First-principles data

crystal  space group  case  functional  remark  magnetic moment per atom [μB per atom]
RuKCs2H6  Fm-3m, cubic  -  r²SCAN+SOC  -  0.10
CoAu2Ba2O2Se2  I4/mmm, tetragonal  fixed Ba2Ag2CoO2Se2 cell  PBEsol  -  0.26
Pt2IrCr3Zr6  Cmmm, orthorhombic  -  PBEsol  doubtful: it relaxed to a cell whose proportions differ from the given one's by over 8%  0.14
VHf3N  Pm-3m, cubic  fixed Hf3TiN cell  rSCAN  -  0.00
Ni7Mn  Fm-3m, cubic  -  vdW-DF-cx+SOC  -  0.97
CoCu3  R-3m, rhombohedral  -  vdW-DF-C09  -  0.33
AlCo2FeC  P4/mmm, tetragonal  -  HSE06  -  0.96
CaMn2P2  P-3m1  -1.5% uniaxial strain along [0001]  r²SCAN+SOC  -  1.21
RuMn2C6P6  P-31m, trigonal  -  LAK  not the ground state  0.67
Co2MnGd2  Immm, orthorhombic  -  MS-B86bl  -  2.13
Al3ZnFeMn  I4/mmm, tetragonal  fixed MnFeAgAl3 cell  HSE06  -  0.96
CrSr2SbO6  C2/m, monoclinic  -  PBEsol+SOC  -  0.30